With r²SCAN+rVV10, we obtain for PtTe5 (P2/m) a density of states within about 0.4 eV of the Fermi level of 0.279 states/eV per atom. With SOGGA, we obtain for PtPd2Tl (P4/mmm) a density of states within about 0.4 eV of the Fermi level of 0.813 states/eV per atom. With vdW-DF-cx, we obtain for the point defect Ga_{Zn} in ZnC (P63/mmc) (6.25% Ga) a density of states within about 0.4 eV of the Fermi level of 0.152 states/eV per atom. With r2SCAN, we obtain for a neutral O interstitial in TaRh7 (Fm-3m) (32-atom cell) a density of states within about 0.4 eV of the Fermi level of 0.947 states/eV per atom. Calculations on alpha-MoB2 with PBEsol+SOC yield a density of states within about 0.4 eV of the Fermi level of 0.499 states/eV per atom. With LDA, we obtain for VAu3 (Pmmn) a density of states within about 0.4 eV of the Fermi level of 0.864 states/eV per atom and a largest spin moment on one atom of 2.123 μB. Calculations on Ca2Sc3Se6 (C2/m) with PBEsol yield a density of states within about 0.4 eV of the Fermi level of 0.324 states/eV per atom, a shear modulus (Hill average) of 36.86 GPa, a Young's modulus (Hill average) of 90.57 GPa, a Poisson's ratio (Hill average) of 0.229, a longitudinal speed of sound in a polycrystal of 4.864 km/s and a transverse speed of sound in a polycrystal of 2.885 km/s. With HSE12s, we obtain for the point defect Ta_{W} in WMoNi2 (P4/mmm) (1 in 8) a density of states within about 0.4 eV of the Fermi level of 0.636 states/eV per atom.